DFT results

TiSi2 (No. 153) / MVS / DOS near EF (about ±0.4 eV) 0.365 states/eV per atom
VHf6C7 (No. 12) / vdW-DF3-opt2 / DOS near EF (about ±0.4 eV) 0.239 states/eV per atom
AuCuO2 (No. 98) / r2SCAN+SOC / DOS near EF (about ±0.4 eV) 0.467 states/eV per atom
Ta2VSi2 (P4/mbm), Cr substituting for V, 1 in 6 / revTPSS (remark: doubtful) / DOS near EF (about ±0.4 eV) 0.603 states/eV per atom / near-EF spin polarization 3.99 % / total magnetic moment per cell 3.133 Bohr magnetons / maximum local spin moment 2.198 Bohr magnetons